Calculated properties

At the PET-OMat-S (machine-learned potential) level, CoNi6Cu5 (space group Immm) shows an average volume per atom of 11.1 A^3/atom.

At the HSE06 hybrid DFT level, GaVO4 (space group Cmcm) (under uniaxial strain of -0.75% in the [100] direction) shows a longest O–neighbour distance in the first coordination sphere of 2.005 angstrom and a mean strain normal to the load axis of 0.286 %.

At the DFT (PBEsol) level, Fe3GaCd2 (space group P4/mmm) shows an average volume per atom of 14.2 A^3/atom.

At the rVV10 level, C2H4N2Te2 (space group P21/c) (remark: doubtful) shows a hole eff. mass (directional harmonic avg.) of 0.937 mₑ.

According to MACE-MPA-0 (machine-learned potential), Hf5ZrS3 (space group R3) has an incompressibility of 138 GPa.

At the DFT (PBEsol) level, rock-salt CdTe (under uniaxial strain of +1.6% in the [001] direction) shows a density of states within about 0.2 eV of the Fermi energy of 0.460 states/eV per atom, a mean carrier speed at the Fermi energy of 5.948 10⁵ m/s, an energy relative to the unstrained structure of 1.494 meV per atom and a uniaxial stress (+ tensile, − compressive) of 1.167 GPa.

At the r2SCAN+rVV10 level, KMn2Cl7 (space group Cmmm) (remark: not the ground state; doubtful: it includes the strain energy of another functional's geometry) shows a ΔEf of -1.51 eV per atom.

According to PBEsol+DMFT, Mo2Si (space group P-31m) (+0.75% (0001) biaxial strain) has a largest long-lived d-shell local moment in the paramagnetic state of 0.033 μB, a largest instantaneous d-shell magnetic moment of 1.762 μB and a QP mass enhancement of 1.110.